DFT results

a-Ga-Zn-O (cation ratio Ga:Zn = 2:1), O atom (bonded to 2 Ga and 1 Zn at 1.85 to 1.98 Å), non-defective cell, melt-quench realization 1
functional: r²SCAN with semicore states
remark: such values missed their lab check; a learned potential made the glass
¹⁷O QCC (C_Q): 4.18 MHz

the gas-phase reaction MoBr3 → MoBr2 + Br
functional: r²SCAN-D4//PBE0-D3(BJ)
remark: not checked against measurements
reaction enthalpy at 298 K: 331.1 kJ/mol

a single Mo adatom on Ru(0001) with Mg in a quarter of its top layer
functional: transition-state theory on r²SCAN+rVV10 with PBEsol's prefactor
remark: not checked against measurements; the slab's magnetism may be an artefact; the added element's arrangement is assumed; the prefactor is assumed, and may be tenfold off
rate per path of the adatom exchange mechanism with a surface-layer atom at 25 °C: 1.4e-32 s⁻¹
rate per path of the adatom exchange mechanism with a surface-layer atom at 100 °C: 1.2e-23 s⁻¹
rate per path of the adatom exchange mechanism with a surface-layer atom at 250 °C: 1.9e-13 s⁻¹
rate per path of the adatom exchange mechanism with a surface-layer atom at 400 °C: 8.3e-08 s⁻¹

beta-Si3N4 (space group P63/m), Al on Si's site next to interstitial O, charge 0, spin 1/2, about C1 symmetry, nucleus: Al with 4 N at 1.80 to 1.99 Å and 1 O at 1.99 Å, part of the defect, 1.99 Å from the atom with the most spin
functional: HSE06
remark: the isotropic part lacks core polarization
²⁷Al principal hyperfine constant A_ii (smallest in magnitude): -18.8 MHz
intermediate-magnitude principal value of the ²⁷Al hyperfine tensor: -20.1 MHz
largest-magnitude principal component of A(²⁷Al): -21.0 MHz